Within r2SCAN, the (01-15) surface of Pb2FeOsO6 [R3] is found to have a surface formation energy of 0.91 J m⁻². D03-ordered CoFe3(100) surface was studied in r2SCAN, where its surface formation energy equals 2.74 J m⁻². BiBa2F2(102) surface [I4/mmm] was studied in r2SCAN+rVV10, where its surface formation energy equals 0.56 J m⁻². ScSbS3(02-21) surface [R3c] was studied in r2SCAN, where its surface formation energy equals 0.50 J m⁻². Within r2SCAN, Zn2BaN2(001) surface [I41/amd] is found to have a surface formation energy of 0.79 J m⁻². Within r2SCAN, V4SiC3(10-12) surface [P63/mmc] is found to have a surface formation energy of 1.95 J m⁻². Within r2SCAN, HfZnN2(001) surface [Pna21] (remark: may be polar) is found to have a surface formation energy of 1.96 J m⁻². The (0001) surface of 1T-GeTe2 [P-3m1] was studied in r2SCAN+D4, where its surface formation energy equals 0.15 J m⁻².